Calculated properties

compound	space group	system	theory	mean atomic volume [Å3/atom]
Y2Pt4ZnGa3	P-4m2	-3.6% uniaxial strain along [110]	r2SCAN	18.0